Calculated properties

* CaNb3O6 [P6322]: r²SCAN cell volume per atom 13.4 Å^3/atom
* Cs2NiTe3 [P21/m]: r2SCAN+rVV10 cell volume per atom 38.5 Å^3/atom
* MgV4O10 [P-1]: r2SCAN+U cell volume per atom 12.1 Å^3/atom
* Rh6FeB3 [Cm]: r²SCAN cell volume per atom 11.4 Å^3/atom
* RhLaGe [P4/nmm]: r²SCAN cell volume per atom 22.0 Å^3/atom
* Ba3C2N4Te [Pnnm]: HSE06 cell volume per atom 24.4 Å^3/atom
* Na4RuIr3Ge4 [P-4m2]: r²SCAN cell volume per atom 19.6 Å^3/atom
* Cs2InAlTe4 [C2]: r2SCAN+rVV10 cell volume per atom 41.5 Å^3/atom
* NaTi2O3 [P-3m1]: r²SCAN cell volume per atom 10.4 Å^3/atom
* Co16Si15As [P1]: r²SCAN cell volume per atom 10.6 Å^3/atom
* Cu11MnSiO16P3 [Pm]: r²SCAN cell volume per atom 11.6 Å^3/atom
* Sr4NaO4F [I4/m]: r²SCAN cell volume per atom 16.7 Å^3/atom